compound & space group & case & method & remark & result \\
\hline
indium zinc oxide (amorphous, 1 In per 1 Zn) & - & O atom (bonded to 2 In and 2 Zn at 1.92 to 2.17 Å), defect-free, quenched sample 6 & DFT-r2SCAN & such values missed their lab check; a learned potential made the glass & quadrupole coupling C_Q of ¹⁷O 2.05 MHz; field-gradient asymmetry η 0.48 \\
homogeneous gas reaction in which Ru(CH$_{2}$CHCH$_{2}$)$_{2}$ oxidatively adds Si$_{2}$H$_{6}$ to afford Ru(CH$_{2}$CHCH$_{2}$)$_{2}$(SiH$_{3}$)$_{2}$ & - & - & PBE0-D3(BJ)//ωB97X-D3(BJ) & the same calculation in ωB97M-V missed its lab check on transition metals' reaction enthalpies & reaction enthalpy at 298 K -203.2 kJ/mol \\
a Ge dangling bond (backed by two Ge and one Si) near the interface of SiO2 on relaxed Si0.25Ge0.75(001) & - & 0.5 Å into the Si0.25Ge0.75 from interface 2, total charge +1, reaction: Ge-H → bare Ge + H in a nearby bond & DFT-r2SCAN & one path at one site in one model; the products have a lower arrangement; the same calculation in HSE06 missed its lab check & reverse barrier 0.67 eV \\
rhombohedral LaAlO$_{3}$ & R$\bar{3}$c & La vacancy (V$_{\mathrm{La}}$), net spin 3 μB at charge 0 and 2 μB at charge -1 & HISS & the spin is unsure; from an extrapolated curve; such values missed their lab check & relaxation energy (charge 0, from the geometry of charge -1) 1.34 eV; Huang Rhys factor (charge 0, from the geometry of charge -1) 39 \\
selenium substituting for sulfur in a free-standing black-phosphorus-like puckered SnS monolayer & - & - & rev-vdW-DF2 & an unsure charge correction; its spin or shape changed in this method; such values missed their lab check & transition level above valence band (0/-2) 2.03 eV; transition level below conduction band (0/-2) -0.52 eV; transition level relative to the vacuum level (0/-2) -2.76 eV \\
cubic Ga$_{7}$AlAs$_{8}$ & F$\bar{4}$3m & Mo-on-Al substitution (Mo$_{\mathrm{Al}}$), an ordered alloy & DFT-HSE06 & a charge may not be stable & zero phonon line (hole capture at charge 0) 0.95 eV; relaxation energy (hole capture at charge 0) 0.17 eV; mean phonon energy (hole capture at charge 0) 22 meV; lower bound on the Huang Rhys factor (hole capture at charge 0) 7.8; classical barrier to nonradiative capture (hole capture at charge 0) 0.87 eV; emission peak if radiative (hole capture at charge 0) 0.78 eV \\
CH$_{2}$CHCC* → CHCHCC* + H* on Si/Ti-terminated Ti$_{5}$Si$_{3}$(0001) & - & - & RPBE//rev-vdW-DF2 & the program warned about an electronic state & activation barrier from the adsorbed reactant 1.17 eV \\
amorphous SiO2 with 4.1 OH per nm² & - & band of the O-H stretch of hydrogen-bonded OH bonded to Si (the lower in wavenumber of 2 such; one mode per cell) at the reacting site after the step O-H* + O-Ru(C5H5)* → (O)2Ru* + CpH (earlier: RuCp2 binds at O-H and loses Cp as CpH), 1.5 nm² cell & r²SCAN+rVV10 & one small patch, and a learned potential made the glass; the product may have lower forms & mean length of the stretching bonds 0.978 Å; Cartesian force constant between the bond's two atoms (along the bond) 41.4 eV/Å²; hydrogen-bond length from H to O 1.72 Å \\
single Co adatom on fcc Co(111) & - & - & RPBE & the same calculation in r2SCAN+rVV10 missed its lab check on metal adatoms & adsorption energy from the free atom (negative if bound) -3.457 eV \\
clean Si$_{0.5}$Ge$_{0.5}$(001)-2×1 & - & band of the bend of SiH bonded to two Ge and Si (2 modes per cell) at the reacting site after the step SiH2Cl2(g) → SiHCl2* + H* (at the two atoms of one dimer (bare Si and bare Si)), 2.5 nm² cell & rev-vdW-DF2 & not checked against measurements; the product may have lower forms & infrared intensity (per cell, field normal to the surface) 0.8 km/mol \\
interstitial H in amorphous In-W oxide (In:W = 14:1) & - & - & DFT-HSE06 & a learned potential made the glass; not checked against measurements; the RPA puts such levels lower in energy; single trapped electrons weren't searched, and may be lower in hybrids & standard deviation over samples of the transition level (+1/-1, between each charge's most stable site, counting only the hydride at -1) 0.17 eV \\
EtOH adsorbed on Ge(110), with one H on each top Ge atom & - & coverage 0.74 per nm², intact & HSE06-D3//r²SCAN+rVV10 & not checked against measurements & adsorption energy (negative if bound) -0.26 eV \\